Simulation summary

When substitutional manganese on the ruthenium site in TaRuSb (space group F-43m) (1 in 8) is calculated with DFT-PBE (remark: doubtful: the moment doesn't fit the electron count, so bands are partly filled on this k-mesh), the total spin moment ms of the cell is 0.646 μ_B and the largest atomic spin magnetic moment is 0.528 μ_B.